Calculated properties

With HISS, we obtain for the (010) surface of SrCuMnSe3 in P21/m (5.9 Å film) a maximum local spin moment of 4.285 μ_B.
With GGA-PBEsol, we obtain for CrGeMn2N(100) surface in I4/mcm (7.8 Å film) (remark: doubtful) a magnetization M of 0.9 μ_B/atom.
With PET-OMat-S (machine-learned potential), we obtain for CsI2Li in Immm a volume of 44 Å³ per atom.
With BEEF-vdW, we obtain for a Pt dopant on a vanadium site in C15 TaV2 in Fd-3m (1 in 16) a near-Fermi-level density of states (DOS, window half-width ≈ 0.4 eV) of 0.812 states/eV per atom.
With HSE, we obtain for Mg5Zn(110) surface in P4/mmm (11.2 Å film) a work function Φ of 3.7 eV.
With r2SCAN+SOC, we obtain for AlAuSSe in Cm an E_form of -0.7 eV/atom.
Calculations on GeMg2PtSr(100) surface in I4mm (4.4 Å film) with r2SCAN+SOC yield a work function Φ of 2.6 eV.
With WC, we obtain for the (110) surface of CdSiSb2 in I-42d (4.5 Å film) a CBM depth below vacuum of 4.3 eV.
With MACE-MPA-0 (machine-learned potential), we obtain for Ca4AuZn in P4/mmm a B0 of 26 GPa.
Calculations on a Cd dopant on a Ga site in Ga2LaPd5Y in P4/mmm (1 in 8) with SG4 (remark: doubtful: it includes the strain energy of another functional's geometry) yield an energy of substitution of 1.5 eV.
Calculations on an O dopant on a N site in LaN2V in P3_1 (1 in 18) with LDA yield a near-Fermi-level density of states (DOS, window half-width ≈ 0.4 eV) of 0.611 states/eV per atom.
With HSE, we obtain for a Bi dopant on a Mg site in CdMgTe2 in Pmc2_1 (1 in 8) a computed maximum gap around the Fermi energy of 1.026 eV, a computed energy of the lowest unoccupied state relative to the highest occupied state of 0.922 eV, a net μ_spin per cell of 1 μ_B and a maximum local spin moment of 0.431 μ_B.
With HSE, we obtain for a Bi dopant on a Sc site (8-fold site) in Sc5Si3 in P6_3/mcm (3.33% Bi) a near-Fermi-level density of states (DOS, window half-width ≈ 0.4 eV) of 0.438 states/eV per atom.
Calculations on a neutral Ga-on-As antisite (site 3 of 3) in Ga4Al2As3Sb3 in P3m1 (36-atom cell) with r²SCAN yield a computed energy of the lowest unoccupied state relative to the highest occupied state of 0.000 eV.
Calculations on Al8Ge in I4/mmm with GGA-PBEsol (remark: doubtful) yield a near-Fermi-level density of states (DOS, window half-width ≈ 0.4 eV) of 0.443 states/eV per atom.
With PET-OMAD-S (machine-learned potential), we obtain for a Ge dopant on an In site (8-fold site) in In3Ir in P4_2/mnm (1 in 24) an energy of substitution of 0.6 eV.
With LDA, we obtain for a Tl dopant on an Al site in AlCo2Si2 in P-3m1 (1 in 6) (remark: doubtful: it includes the strain energy of another functional's geometry) an energy of substitution of 3.6 eV.
With r²SCAN, we obtain for a neutral native Se interstitial in cesium hexachloroselenate(IV) in Fm-3m (36-atom cell, from the pure elements) (remark: doubtful) a defect formation enthalpy ΔHf of 1.1 eV.
With HSE, we obtain for a neutral O vacancy defect (site 1 of 3) in Cr3KO8 in P-1 (36-atom cell) a maximum host-atom displacement of 0.374 Å.
Calculations on AgCa6Pt5(010) surface in Cmmm (14.6 Å film) with r²SCAN yield a γ_surf of 0.8 J m⁻².
With HSE, we obtain for AsGa3In3N5 in Cm a near-Fermi-level density of states (DOS, window half-width ≈ 0.4 eV) of 0.055 states/eV per atom.
With r²SCAN, we obtain for the (110) surface of CePdIn4 in Cmcm (4.4 Å film) a γ_surf of 0.9 J m⁻².
Calculations on BaGa2Pt2Sr(11-20) surface in P-3m1 (8.7 Å film) with r2SCAN+SOC yield a near-Fermi-level density of states (DOS, window half-width ≈ 0.2 eV) of 0.617 states/eV per atom.
With HSE, we obtain for cesium dibromoiodate(I) in R-3m a computed Eg of 3.1 eV.